First-principles data

## amorphous In-Zn-O with In:Zn = 1:2, Zn atom (neighbours O at 1.91, 1.95, 1.96 and 2.07 Å; nearest metal Zn at 2.78 Å), defect-free quenched configuration #4
LAK ΔSCF on r2SCAN geometries results
remark: not checked against measurements; a learned potential made the glass
ΔBE(Zn 2p) relative to the Zn mean in the defect-free film: -0.09 eV

## θ-alumina in C2/m, No. 12, H$_\text{i}$–Mg$_\text{Al}$, charge -1, spin 1/2, on the Al site with 6 O at a mean 1.93 Å, about C1 symmetry, nucleus: Al with 4 O at 1.77 to 1.79 Å and 1 H at 1.99 Å, 1.99 Å from the atom with the most spin
DD-PBE0 on HSE06 geometries results
remark: this charge is never the stable one
net unpaired spin inside the atomic Voronoi polyhedron: 0.036 electrons

## amorphous In-Ga oxide (In:Ga = 1:5), metal atom (of those within 4 Å) whose 1s level changes most at an O vacancy (charge +2)
DFT (r2SCAN) results
remark: such values missed their lab check; a learned potential made the glass; some sites include a lasting rearrangement of the glass
mean absolute ⁷¹Ga NQCC (C_Q) across 32 sites where that atom is Ga: 24.8 MHz
⁷¹Ga QCC magnitude (C_Q), min. of 32 sites where the metal is Ga: 10.5 MHz
maximum absolute ⁷¹Ga quadrupolar coupling constant C_Q among 32 sites where that atom is Ga: 47.3 MHz
1σ width of the distribution of ⁷¹Ga quadrupolar coupling magnitudes C_Q over 32 sites where that atom is gallium: 8.1 MHz
mean magnitude of the ⁷¹Ga quadrupole coupling constant C_Q over the 28 sites bonded to 4 O: 25.4 MHz
mean magnitude of the ⁷¹Ga quadrupole coupling constant C_Q over the 4 sites bonded to 5 O: 20.8 MHz

## ferroelectric Pca2_1 HfO$_2$(001) film sandwiched between Ti-terminated TiN(111) electrodes under short-circuit conditions, 8 cation planes thick, rock-salt TiN strained to fit the film, abrupt single-domain model, polarization counted from cubic fluorite, with 1/2 O removed for each outermost cation at its top interface, polarized away from the top interface
PBEsol on r2SCAN+rVV10 geometries results
remark: not checked against measurements; includes any change in the interface's reconstruction
uncorrected energy cost of removing oxygen from the stoichiometric interface, with O$_2$ at 0 K as reference: 5.41 eV per O removed